DFT results

Crystal & Space group & Functional & Remark & E$_{form}$ [eV atom⁻¹] \\
\hline
MgZnSn2O6 & R3 & r2SCAN & doubtful: it includes the strain energy of another functional's geometry & -2.08 \\